Calculated properties

- CsRb2ReO4 [P-42c]: B1WC computed band gap 3.27 eV